First-principles data

We ran r2SCAN on ZrNi2B2 [I4/mmm] and found that its average volume per atom is 10 Å^3/atom.